formula  symmetry  system  functional  d(Ag–Ag) (most elongated Ag–Ag bond, shear strain γ = 11.4%) [Å]  d(Ag–Ag) (most elongated Ag–Ag bond, shear strain γ = 12.2%) [Å]  d(Ag–Ag) (most elongated Ag–Ag bond, shear strain γ = 14%) [Å]
Ag  No. 225  shear plane (001), shear direction [100], remaining stresses zero  r²SCAN  3.163  3.194  3.265